We ran transition-state theory on optB88-vdW//r2SCAN+rVV10 on the reaction BuSH → SBu* + H* (by S-H scission, opening one of the surface's Si-O bonds; BuSH = butanethiol) on α-cristobalite SiO2(101) with 4.9 NH2 per nm² (1.63 nm² cell, gas at 10 Pa) (remark: r2SCAN+rVV10 missed its lab check on sticking probabilities; the product can fall back, so it assumes a further step that takes 1 s; the slab has a lower form; the surface is metastable, as it has a lower form; with estimated vibrations) and found that its log10 of the net rate per site in s⁻¹, ignoring competing reactions (150 °C) is -29.2, its log10 of the net rate per site in s⁻¹, ignoring competing reactions (250 °C) is -26.6, its log10 of the net rate per site in s⁻¹, ignoring competing reactions (350 °C) is -24.8 and its log10 of the net rate per site in s⁻¹, ignoring competing reactions (450 °C) is -23.5.
When Mg_Hf in monoclinic HfZrO4 in Pc (atomically ordered alloy, global-minimum geometry for each charge state q) is calculated with HSE06 (remark: not checked against measurements), the change in formation energy at a hydrostatic volume change of -1.5% (charge -2, Fermi level at the valence band top) is 46 meV, the change in formation energy at a hydrostatic volume change of +1.5% (charge -2, Fermi level at the valence band top) is -50 meV, the change in formation energy at -2% biaxial strain in the (001) plane (charge -2, Fermi level at the valence band top) is -12 meV, the change in formation energy at +2% biaxial strain in the (001) plane (charge -2, Fermi level at the valence band top) is -54 meV, the change in formation energy at -1% strain under uniaxial stress along [100] (charge -2, Fermi level at the valence band top) is -40 meV and the change in formation energy at +1% strain under uniaxial stress along [100] (charge -2, Fermi level at the valence band top) is 30 meV.
When gaseous SiCpMe3 (name: (cyclopentadienyl)trimethylsilane) is calculated with binary-encounter-Bethe (BEB) theory on Hartree-Fock orbitals with an ωB97M-V threshold (remark: not checked against measurements), the total electron-impact ionization cross section at 10 eV is 0.443 Å², the total electron-impact ionization cross section at 12 eV is 1.24 Å², the total electron-impact ionization cross section at 15 eV is 3.15 Å², the total electron-impact ionization cross section at 20 eV is 8.18 Å², the total electron-impact ionization cross section at 30 eV is 15.6 Å² and the total electron-impact ionization cross section at 50 eV is 21.6 Å².
When a Ga atom (bonded to 4 O at 1.80 to 1.90 Å) (the higher in coupling of 2 such) in amorphous InGaZnO4 (cooled at 3 K/ps) (defect-free, quenched sample 1) is calculated with LAK on r2SCAN geometries (remark: such values missed their lab check; a learned potential made the glass), the quadrupole coupling C_Q of ⁷¹Ga is 19.6 MHz.
When Al_Ta in hexagonal TaB2 in P6/mmm is calculated with RPBE on r2SCAN geometries (remark: not checked against measurements), the solution energy (against bulk Al and bulk Ta) is 1.99 eV.
We ran RPBE//rev-vdW-DF2 on Mo(N(CH3)2)4 on the Si termination of Mo3Si(110) (remark: the same calculation in rev-vdW-DF2 missed its lab check; an adsorbed state has a lower form, perhaps behind a barrier) and found that its adsorption energy (negative if bound) is -0.08 eV and its formation energy (against Mo(s), CH4(g), NH3(g) and H2(g)) is 10.85 eV.
When CoCl2(ads) → CoCl(ads) + Cl(ads) on CoSi2(110) with mixed Co/Si termination is calculated with r2SCAN+rVV10//rev-vdW-DF2 (remark: this method puts whole depositions too far uphill), the reaction energy (each species adsorbed separately) is -1.00 eV.
We ran r2SCAN+rVV10 on the reaction SiCl2(g) + H* → SiHCl2* (insertion in a surface bond) at a surface Si atom that is rebonded to a step on H-terminated Si(001)-(2×1) with rebonded SB steps (lateral cell area of 4.73 nm²) and found that its zero-point correction to the activation barrier (from the adsorbed state) is -0.01 eV, its zero-point correction to the transition-state energy (relative to the separated reactants) is 0.00 eV, its zero-point correction to the adsorption energy before reaction is 0.01 eV and its zero-point correction to the reaction energy (from the separated reactants to the product) is 0.07 eV.
We ran HSE06 on chlorine hopping between interstitial positions in 4H-SiC (path: the lowest for long-range travel within one plane, charge -1) (remark: not checked against measurements) and found that its migration barrier is 1.33 eV.
When (O2)_i in a-In2O3 (E_C − E_F = 0 eV, reference: O2(g)) is calculated with HSE06 (relaxed in HSE06) (remark: a learned potential made the glass; not checked against measurements, and a related check on crystals missed; without dispersion), the standard deviation over sites beside voids of the formation energy (charge 0) is 0.21 eV, the standard deviation over sites beside voids of the formation energy (charge -1) is 0.42 eV and the standard deviation over sites beside voids of the formation energy (charge -2) is 0.45 eV.
We ran scalar-relativistic r2SCAN on an isolated pair of neutral Mn and Bi atoms (lowest electronic state found) and found that its energy of the next electron configuration found above the lowest (1.2 Å apart) is 0.29 eV, its energy of the next electron configuration found above the lowest (1.3 Å apart) is 0.18 eV, its energy of the next electron configuration found above the lowest (1.4 Å apart) is 0.22 eV, its energy of the next electron configuration found above the lowest (1.5 Å apart) is 0.34 eV, its energy of the next electron configuration found above the lowest (1.6 Å apart) is 0.35 eV and its energy of the next electron configuration found above the lowest (1.8 Å apart) is 0.21 eV.
When N trapped at a vacancy in Co in Fm-3m (ferromagnetic, vacancies in equilibrium, under 1 bar of N2, if no compound forms) is calculated with PBEsol on rescaled RPBE geometries (remark: not checked against measurements), the log10 of the solubility in N atoms per host atom (100 °C) is -21.4, the log10 of the solubility in N atoms per host atom (400 °C) is -13.5 and the log10 of the solubility in N atoms per host atom (800 °C) is -9.8.